Simulation summary

| Crystal | Symmetry | Functional | Result | lab value |
|---|---|---|---|---|
| OsGa3 | P42/mnm | r²SCAN | electron effective mass m_n* (density of states) 1.2 m_e; N_C (300 K) 3.5e+19 cm⁻³; CB1–CB2 separation 0.00 eV; hole effective mass 0.56 m_e; valence band DOS mass 1.5 m_e; effective valence band density of states (300 K) 4.7e+19 cm⁻³ | - |
| K5H3S5O14 | C2/m | r²SCAN | d_NN(H–S) 1.35 angstrom; d_NN(S–O) 1.45 angstrom; d_NN(K–O) 2.66 angstrom | - |
| Cs2KZrCl6 | Fm-3m | r²SCAN+rVV10 | enthalpy of formation -2.3 eV per atom | - |
| Al2Te5 | Cmc21 | r²SCAN+rVV10 | theoretical energy gap 1.3 eV | - |
| C22H24N2NiO8 | P-1 | r²SCAN+rVV10 | average Bader volume of N 12.4 Å³; average Bader volume of H 4.4 Å³; average Bader volume of Ni 8.8 Å³; average Bader volume of C 10.1 Å³; average Bader volume of O 15.9 Å³ | - |
| Zr2PtAl | Amm2 | r²SCAN | Zr-4d N(E_F) per eV per Zr atom 1.35; Pt-5d N(E_F) per eV per Pt atom 0.36; Al-3p N(E_F) per eV per Al atom 0.34 | - |
| MnNiSi2 | Cm | r²SCAN | average Bader charge of Mn 0.02 e; average Bader charge of Ni -0.48 e; average Bader charge of Si 0.23 e | - |
| ScZrFeCo | P4mm | r²SCAN | Sc-3d N(E_F) per eV per Sc atom 0.27; Zr-4d N(E_F) per eV per Zr atom 0.24; Fe-3d N(E_F) per eV per Fe atom 0.61; Co-3d N(E_F) per eV per Co atom 0.12 | - |
| Cs4Tl2O | R-3m | HSE | theoretical energy gap 0.0 eV | - |
| LaSc2Ru | P4/mmm | r²SCAN | Sc quadrupolar coupling magnitude 0.761 MHz; frequency of the uppermost Sc NQR line 0.163 MHz; Ru-site V_zz 6.44 ×10²¹ V/m²; EFG asymmetry (Ru) 0.00; Ru quadrupolar coupling magnitude 71.6 MHz; frequency of the uppermost Ru NQR line 21.5 MHz | - |
| Zr2MnNi9 | P4/mmm | r²SCAN | Zr magnetic moment -0.05 Bohr magnetons; Mn magnetic moment 3.72 Bohr magnetons | - |
| C7H15ClN2O4 | P1 | r²SCAN+rVV10 | electron effective mass m_n* (density of states) 0.79 m_e; N_C (300 K) 1.7e+19 cm⁻³; CB1–CB2 separation 0.79 eV; hole effective mass 6.3 m_e; valence band DOS mass 5.4 m_e; effective valence band density of states (300 K) 3.2e+20 cm⁻³ | - |
| C20H20MnN6O10 | P-1 | r²SCAN+rVV10 | 3d orbital population per Mn atom (occupied states) 5.2; mean energy of the filled manganese 3d states measured from the valence band edge -2.06 eV; 2p orbital population per C atom (occupied states) 2.5; mean energy of the filled carbon 2p states measured from the valence band edge -6.34 eV; 2p orbital population per O atom (occupied states) 4.6; mean energy of the filled oxygen 2p states measured from the valence band edge -5.32 eV | - |
| MgZn2Cl6 | Ibam | r²SCAN+rVV10 | cell volume per atom 27 Å^3/atom | - |
| LaRhIrP2 | P4/nmm | r²SCAN | average Bader charge of La 1.61 e; average Bader charge of Rh -0.29 e; average Bader charge of Ir -0.66 e; average Bader charge of P -0.33 e | - |
| C6H10N4O4 | P-1 | r²SCAN+rVV10 | elastic constant C11 17.9 GPa; elastic constant C12 12.1 GPa; elastic constant C13 11.4 GPa; elastic constant C22 53.5 GPa; elastic constant C23 9.9 GPa; elastic constant C33 42.2 GPa | - |
| Ag2Se2O7 | P-1 | r²SCAN | electron effective mass m_n* (density of states) 0.43 m_e; N_C (300 K) 7e+18 cm⁻³; CB1–CB2 separation 1.81 eV; hole effective mass 6.7 m_e; valence band DOS mass 8.2 m_e; effective valence band density of states (300 K) 5.9e+20 cm⁻³ | - |
| Ca3Ga3TaSi2O14 | P321 | r²SCAN | rigidity modulus 41.0 GPa; elastic modulus (E) 110 GPa; Poisson's coefficient ν 0.34; mass per unit volume 4.63 g/cm³; bulk modulus 111 GPa; universal anisotropy factor A_U 0.34 | density 4.63 g/cm³ (langasite type, single crystal, 298 K) |
| MnFeRh4Ga2 | P4/mmm | r²SCAN | Mn-3d N(E_F) per eV per Mn atom 0.14; Fe-3d N(E_F) per eV per Fe atom 0.099; Rh-4d N(E_F) per eV per Rh atom 0.11; Ga-4s N(E_F) per eV per Ga atom 0.014; Ga-4p N(E_F) per eV per Ga atom 0.087 | - |
| Y2Au6In | P-3m1 | r²SCAN | ε″ (interband, 3 eV) 6.3; ε″ (interband, 5 eV) 7.6 | - |
| K14Fe4O13 | P21/c | r²SCAN+U | electron effective mass m_n* (density of states) 0.59 m_e; N_C (300 K) 1.1e+19 cm⁻³; CB1–CB2 separation within the CBM spin channel 0.00 eV; hole effective mass 48 m_e; valence band DOS mass 13 m_e; effective valence band density of states (300 K) 1.2e+21 cm⁻³ | - |
| ZnMn2(PO4)2·H2O | P21/c | r²SCAN+U shifted to the HSE06 gap | refractive index at 589 nm nearly normal to the bc plane 1.67; RI at 589 nm (along b) 1.69; index of refraction at 589 nm for light polarized 5° from the c-axis 1.70 | - |
| Pd5Ga | C2/m | r²SCAN | unscreened Drude plasma frequency ħω_p 5.07 eV; smallest principal Drude plasma energy ħω_p 4.44 eV; −ε_1/ε_2 at 633 nm 0.50; fraction of incident sunlight absorbed by an opaque specimen 33 %; T_lum (film thickness 10 nm) 25 %; energy width ΔE of the hyperbolic window 0.00 eV | - |
| Sr10FeRu4O20 | I4/m | r²SCAN+U | Pugh ratio (K/G) 1.90; speed of longitudinal sound waves 6.46 km s⁻¹; transverse sound velocity 3.59 km s⁻¹; average elastic wave velocity v_m 4.00 km s⁻¹; Debye temperature θ_D 497 K; minimum lattice thermal conductivity 1.3 W/mK | - |
| Pd6Cu5Zn | Cmmm | r²SCAN | 4d orbital population per Pd atom (occupied states) 9.5; Pd 4d-band center vs. E_F (occupied states) -2.57 eV; 3d orbital population per Cu atom (occupied states) 9.8; Cu 3d-band center vs. E_F (occupied states) -2.02 eV; 3d orbital population per Zn atom (occupied states) 10; Zn 3d-band center vs. E_F (occupied states) -6.96 eV | - |
| IrPtSi4 | I41/amd | r²SCAN | enthalpy of formation -0.5 eV per atom | - |
| Li4MnCl6F | I-4m2 | r²SCAN+U | Mn magnetic moment 3.81 Bohr magnetons | - |
| TaMnGa | Imma | r²SCAN | enthalpy of formation -0.3 eV per atom | - |
| dibismuth triselenide (Bi2Se3) | P21/m | r²SCAN+rVV10 | elastic constant C44 25.4 GPa; elastic constant C55 14.9 GPa; elastic constant C66 11.7 GPa; elastic constant C15 6.3 GPa; elastic constant C25 -1.0 GPa; elastic constant C35 8.7 GPa | - |
| ordered Nb2W0.5Mo0.5 | Cmmm | r²SCAN | cell volume per atom 17 Å^3/atom | - |
| Sc2Pt2In3Ge | Cm | r²SCAN | average interband ε₂ between 800 and 2500 nm 28 | - |
| Ca3AuIn2 | P4/mmm | r²SCAN | 5d orbital population per Au atom (occupied states) 9.8; Au 5d-band center vs. E_F (occupied states) -4.47 eV; 5s orbital population per In atom (occupied states) 1.6; In 5s-band center vs. E_F (occupied states) -5.28 eV; 5p orbital population per In atom (occupied states) 2.8; In 5p-band center vs. E_F (occupied states) -1.61 eV | - |